Calculated properties

Task: estimate the GGA-PBEsol result for tetragonal Cr₅B₂P (I4/mcm) (plane: (0 0 1), along: 1 0 0).
Answer: τ_ideal 31.4 GPa and γ at τ_max 28 %